Calculated properties

## (010)-oriented orthorhombic RuAl2 surface in Fddd, film thickness 10.0 Å
TASK results
work function: 4.69 eV

## orthorhombic Hf5Zn in Cmmm
GGA-PBEsol results
elastic Debye temperature: 225.7 K